Computed values

HSE06 with spin-orbit coupling gives bismuth orthoborate (BiBO3) (P63, No. 173) a computed band-gap energy of 3.28 eV.

hybrid DFT (HSE06) gives CaZn2WN4 (Pbca, No. 61) a computed band-gap energy of 3.60 eV.

DD-r2SCANH with spin-orbit coupling gives LuCdAsSe (Pnma, No. 62) a computed band-gap energy of 1.80 eV.

hybrid DFT (HSE06) predicts that MgZn7O8 (P3m1, No. 156) has a computed band-gap energy of 2.82 eV.

HSEsol gives Pb26HgSe27 (Fm-3m, No. 225) (no spin) a computed band-gap energy of 0.56 eV.

DD-r2SCANH with spin-orbit coupling gives bismuth oxyselenide (Bi2O2Se) (I4/mmm, No. 139) a computed band-gap energy of 0.96 eV.

DFT (r2SCAN) gives Sc4Zr5C8 (P-1, No. 2) a computed band-gap energy of 0.00 eV.

HSE06 with spin-orbit coupling gives NiHf3S6 (P21/m, No. 11) a computed band-gap energy of 1.15 eV.

hybrid DFT (HSE06) gives KDyTe2 (R-3m, No. 166) (remark: 4f levels left out) a computed band-gap energy of 1.91 eV.

GW (G₀W₀@HSE06) gives HgSnF6 (R-3) (start: HSE06) a computed band-gap energy of 6.85 eV.

r2SCAN+rVV10 gives Sc2CuSi (I41md, No. 109) a computed band-gap energy of 0.00 eV.

hybrid DFT (HSE06) predicts that Zn2ZrTiN4 (Pc, No. 7) has a computed band-gap energy of 3.64 eV.

DFT (r2SCAN) gives MgIn14TcO24 (P-1) a computed band-gap energy of 1.15 eV.

hybrid DFT (HSE06) predicts that GdHg8P15 (P1) has a computed band-gap energy of 0.19 eV.

hybrid DFT (HSE06) predicts that HgCdOSe (Pca21, No. 29) has a computed band-gap energy of 0.25 eV.

hybrid DFT (HSE06) gives W2TeSe3 (P-6m2, No. 187) a computed band-gap energy of 1.18 eV.

hybrid DFT (HSE06) predicts that Cs2TeF6 (Fm-3m) has a computed band-gap energy of 5.42 eV.

an optimally tuned hybrid with spin-orbit coupling predicts that ScH2I (P-3m1, No. 164) has a computed band-gap energy of 1.23 eV.

hybrid DFT (HSE06) predicts that NiSc2RuTe2 (I-42d, No. 122) has a computed band-gap energy of 0.71 eV.

r2SCAN+rVV10 gives Bi2Sc3SbO12 (P-1, No. 2) a computed band-gap energy of 1.50 eV.

hybrid DFT (HSE06) predicts that aluminium phosphate-31 has a computed band-gap energy of 7.48 eV. As measured, AlPO4 (phase not stated) has an optical gap of 8.1 eV.

HSEsol predicts that Cd15Zn16AlPTe31 (Cm, No. 8) has a computed band-gap energy of 1.79 eV.

hybrid DFT (HSE06) gives Y2PtTe2 (Pnma, No. 62) a computed band-gap energy of 0.00 eV.

HSE06+D3 gives NiPt17S36 (P-1) a computed band-gap energy of 0.68 eV.